| crystal | space group | case | functional | remark | result |
|---|---|---|---|---|---|
| GaAs(110) passivated with one OH group on every outermost Ga and one H atom on every outermost As | - | band of the Ga-O stretch of OH bonded to Ga (4 modes per cell) at the reacting site after the step O-H* + MoO2Cl2 → O-MoO2Cl* + HCl, supercell cross-section 1.4 nm² | PBEsol | not checked against measurements; the product may have lower forms | IR band intensity per simulation cell (electric field along the surface normal) 36 km/mol |
| pair of neutral Re and Tl atoms in vacuum | - | lowest state found, E(AB) − E(A) − E(B) | scalar-relativistic ωB97M-V | not checked against measurements; lacks spin-orbit coupling, which matters here | interaction potential at an internuclear distance of 2 Å 5.041 eV; interaction potential at an internuclear distance of 2.2 Å 1.646 eV; interaction potential at an internuclear distance of 2.4 Å 0.080 eV; interaction potential at an internuclear distance of 2.6 Å -0.510 eV |
| Si(100)-(2×1), with one OH and one H on each dimer, and every OH on the same side of the row | - | reaction O-H* + O-Ti(NMe2)3* → (O)2Ti(NMe2)2* + HNMe2 (later ligand exchange; following O-H* + Ti(NMe2)4 → O-Ti(NMe2)3* + HNMe2; the grafted Ti is bonded to one O of the surface), 1.18 nm² cell | r2SCAN+rVV10 | this method missed its lab check on barriers; may be largely strain; the saddle covers only part of the step | activation energy 0.26 eV; reverse activation energy relative to the adsorbed products 0.76 eV; overall activation energy (maximum energy increase from any state to any later state, including desorption) 0.50 eV |
| cubic Ga7AlAs8 | F-43m, no. 216 | Ir(Al), chemically ordered alloy | r2SCAN with HSE06 band edges | a charge may not be stable | max. stable charge state q 2 e; lower end of the stable charge-state range -2 e |
| amorphous In-Ga-Zn oxide (In:Ga:Zn = 5:1:6) | - | O atom (bonded to 2 In and 2 Zn; to 2 In and 3 Zn without the defect; 2.78 Å from the defect) at an O vacancy (charge +2; the missing O was bonded to 1 In and 2 Zn; nearest metals In at 2.2 Å, Zn at 2.7 Å, Zn at 2.8 Å, Zn at 2.8 Å and Zn at 3.0 Å) | r2SCAN | not checked against measurements; a learned potential made the glass; includes a lasting rearrangement of the glass; without the cell's charged background, about 0.2 eV higher per unit of positive charge; with the core hole its sign may differ | initial-state chemical shift of the O 1s binding energy from its mean in the defect-free film 0.07 eV; O 1s binding energy shift without final-state effects, relative to the same atom in the absence of the defect 0.01 eV |
| antiparallel ZnBr2/SnSe2 heterobilayer (CdI2-type ZnBr2 on top) in AbC BaC stacking | - | stacking notation starts at the bottom, capitals mark anions, common in-plane lattice imposed on the layers | rev-vdW-DF2 with spin-orbit coupling | not checked against measurements | calculated band gap 0.57 eV |
| N-doped Pca2₁ HfO2 with N substituting on 3.12% of the anion sublattice and compensating O vacancies on 1.56% of O sites | - | epitaxial (001) film, 0% in-plane biaxial strain, Hf32O61N2 supercell, single domain, 1 = long axis, 3 = direction of P with fluorite as reference | PBEsol | not checked against measurements | substrate-clamped piezoelectric constant d33,f in the out-of-plane direction -2.63 pm/V |
| amorphous InGaZnO4 (cooled at 3 K/ps) | - | In atom (neighbours O at 2.02, 2.02, 2.07 and 2.16 Å; nearest metal Ga at 2.99 Å; 2.36 Å from the defect) at an O vacancy (charge +2; the missing O was bonded to 2 In, 1 Ga and 1 Zn; nearest metals Zn at 2.3 Å, Ga at 2.3 Å, In at 2.4 Å, In at 2.4 Å and Zn at 3.7 Å) | LAK ΔSCF on r2SCAN geometries | not checked against measurements; a learned potential made the glass; without the cell's charged background, about 0.2 eV higher per unit of positive charge | ΔEB(In 3d) with respect to the pristine-film In average 0.28 eV |
| a-InGaO (In:Ga = 1:5) | - | O atom (bonded to 3 Ga at 1.86 to 1.94 Å) (the lower in coupling of 2 such), pristine structure from quench run 7 | LAK on r2SCAN geometries | such values missed their lab check; a learned potential made the glass | oxygen-17 quadrupolar coupling C_Q 4.95 MHz |
| bare m-ZrO2(-111) | - | reaction WF5* → WF4* + F* (further dissociation; following WF6 → WF5* + F*; the grafted W is bonded to two O of the surface), periodic surface cell, 1.33 nm² | HSE06-D3(BJ)//r2SCAN+rVV10 | not checked against measurements | reaction energy (negative = exothermic) -0.12 eV; reaction energy into the product at the optimal site identified -0.79 eV |
| orthorhombic IrSi | Pnma, no. 62 | interstitial Ar diffusion, Ar kick-out mechanism on the Si sublattice, rate-limiting saddle for [010] diffusion, 3 Ir and 4 Si around Ar, host Si relaxed off-site | r2SCAN | - | nearest Ar–Ir separation 2.38 Å; nearest Ar–Si separation 2.52 Å; Ar–vacancy distance (vacancy on the nearest ideal Si site) 1.09 Å |
| rutile (TiO2) | - | Co(Ti), charge 0, spin 1/2, about C1 symmetry, nucleus: O with 3 Ti at 1.92 to 2.01 Å, 4.05 Å from the atom with the most spin | PBEsol on HSE06 geometries | a lower, rearranged state exists; the sign means little, as η is near 1 | ¹⁷O NQCC 1.01 MHz |
| F-terminated α-Al2O3(0001) (10.2 F/nm²) | - | reaction Al* + en(g) → Al(en)* (en = ethylenediamine) at a top Al atom (originally bonded to 3 F and 3 O), reconstructed surface, 1.37 nm² cell | HSE06-D3(BJ)//r2SCAN+rVV10 | not checked against measurements; a state may be metastable; the surface has many rebuilt forms, and lower ones may exist | reaction energy of the ligand's uptake -3.36 eV |
| a-GaZnO (Ga:Zn = 1:1) | - | O atom (bonded to 3 Ga and 1 Zn; 2.87 Å from the defect) at an O vacancy (charge 0; the missing O was bonded to 1 Ga and 2 Zn; nearest metals Ga at 1.5 Å, Zn at 1.6 Å, Zn at 1.7 Å, Zn at 3.5 Å and Zn at 3.6 Å) | r2SCAN | not checked against measurements; a learned potential made the glass; with the core hole its sign may differ | initial-state chemical shift of the O 1s binding energy from its mean in the defect-free film -0.19 eV; O 1s binding energy shift without final-state effects, relative to the same atom in the absence of the defect -0.04 eV |
| a-InGaO (In:Ga = 1:2) | - | Ga atom (bonded to 5 O; 3.64 Å from the defect) at an O vacancy holding one H (charge +1; as H on metal; the missing O was bonded to 3 Ga; nearest metals Ga at 1.9 Å, Ga at 1.9 Å, Ga at 2.6 Å, In at 3.2 Å and Ga at 3.3 Å) | HSE06 on r2SCAN geometries | such values missed their lab check; a learned potential made the glass | ⁷¹Ga quadrupolar coupling constant C_Q -17.7 MHz |
| the reaction 5 Ti(N(CH3)2)4(g) + 9 SiH2I2(g) → Ti5Si3(s) + 6 SiHI3(g) + 20 CH3NCH2(g) + 16 H2(g) | - | - | RPBE//rev-vdW-DF2 | this method missed its lab check, putting depositions too far uphill | E_elec(products) − E_elec(reactants) 21.89 eV; Gibbs free energy change at 200 °C for gaseous reactants and products each at 1 bar 0.41 eV; Gibbs free energy change at 300 °C for gaseous reactants and products each at 1 bar -3.33 eV; Gibbs free energy change at 400 °C for gaseous reactants and products each at 1 bar -7.11 eV |